## ZnC4O4 [I-4], gap: HSE06, wavelength: 589, thickness: 500
r2SCAN with independent particles and HSE06's gap results
polarization anisotropy of the absorption onset: 0.29 eV
optical absorption coefficient α at 589 nm: 0.00 per μm
electronic contribution to the relative permittivity at the independent-particle level: 3.48
Abbe number: 17.5

## Cu3TaTe4 [P-43m], gap: HSE06, wavelength: 1550, thickness: 500
r2SCAN+rVV10 with independent particles and HSE06's gap results
polarization anisotropy of the absorption onset: 0.00 eV
optical absorption coefficient α at 1550 nm: 0.00 per μm
maximum theoretical power conversion efficiency (PCE) of a solar absorber layer 500 nm thick: 12.1 %
electronic contribution to the relative permittivity at the independent-particle level: 9.29

## Si4OCl4 [P2/m]
r2SCAN+D4 with independent particles and HSE06's gap results
polarization anisotropy of the absorption onset: 2.52 eV

## Cu2UO2Cl4 [I4/m]
r2SCAN+D4 with independent particles and HSE06's gap results
polarization anisotropy of the absorption onset: 0.29 eV

## HgGaBSe4 [I-4], gap: G0W0, wavelength: 589, thickness: 500
r2SCAN+rVV10 with independent particles and G0W0's gap results
polarization anisotropy of the absorption onset: 0.23 eV
optical absorption coefficient α at 589 nm: 0.00 per μm
maximum theoretical power conversion efficiency (PCE) of a solar absorber layer 500 nm thick: 14.1 %
electronic contribution to the relative permittivity at the independent-particle level: 7.23

## BaSn2Te2S [Imm2], gap: HSE06, wavelength: 589, thickness: 500
r2SCAN with independent particles and HSE06's gap results
polarization anisotropy of the absorption onset: 0.57 eV
optical absorption coefficient α at 589 nm: 61.15 per μm
maximum theoretical power conversion efficiency (PCE) of a solar absorber layer 500 nm thick: 23.1 %
electronic contribution to the relative permittivity at the independent-particle level: 16.73

## SrAsBr [P21/m], gap: HSE06, wavelength: 589, thickness: 500
r2SCAN+rVV10 with independent particles and HSE06's gap results
polarization anisotropy of the absorption onset: 1.12 eV
optical absorption coefficient α at 589 nm: 0.59 per μm
maximum theoretical power conversion efficiency (PCE) of a solar absorber layer 500 nm thick: 7.7 %
electronic contribution to the relative permittivity at the independent-particle level: 6.92

## PtSc6Cl10 [P-1], gap: G0W0, wavelength: 589, thickness: 30
r2SCAN+rVV10 with independent particles and G0W0's gap results
polarization anisotropy of the absorption onset: 0.07 eV
optical absorption coefficient α at 589 nm: 30.09 per μm
maximum theoretical power conversion efficiency (PCE) of a solar absorber layer 30 nm thick: 18.9 %
electronic contribution to the relative permittivity at the independent-particle level: 6.74

## K2NbO3(OH) [Cm], gap: HSE06, wavelength: 589, thickness: 500
r2SCAN with independent particles and HSE06's gap results
polarization anisotropy of the absorption onset: 1.31 eV
optical absorption coefficient α at 589 nm: 0.00 per μm
electronic contribution to the relative permittivity at the independent-particle level: 3.58
Abbe number: 25.8

## mercury scandium fluoride (Hg4ScF5) [Cmmm]
r2SCAN with independent particles and HSE06's gap results
polarization anisotropy of the absorption onset: 0.27 eV

## Rb4ZnO3 [P63/mmc], gap: HSE06, wavelength: 589, thickness: 500
r2SCAN with independent particles and HSE06's gap results
polarization anisotropy of the absorption onset: 0.55 eV
optical absorption coefficient α at 589 nm: 4.18 per μm
maximum theoretical power conversion efficiency (PCE) of a solar absorber layer 500 nm thick: 27.7 %
electronic contribution to the relative permittivity at the independent-particle level: 2.89

## Cs2BeGeSe4 [Fddd], gap: HSE06, wavelength: 345, thickness: 500
r2SCAN+rVV10 with independent particles and HSE06's gap results
polarization anisotropy of the absorption onset: 0.08 eV
optical absorption coefficient α at 345 nm: 8.23 per μm
maximum theoretical power conversion efficiency (PCE) of a solar absorber layer 500 nm thick: 2.6 %
electronic contribution to the relative permittivity at the independent-particle level: 4.39
Abbe number: 16.2

## calcium hafnium sulfide (CaHfS3) [Cmcm], gap: HSE06, wavelength: 589, thickness: 500
PBEsol with independent particles and HSE06's gap results
polarization anisotropy of the absorption onset: 0.62 eV
optical absorption coefficient α at 589 nm: 1.89 per μm
maximum theoretical power conversion efficiency (PCE) of a solar absorber layer 500 nm thick: 13.1 %
electronic contribution to the relative permittivity at the independent-particle level: 8.10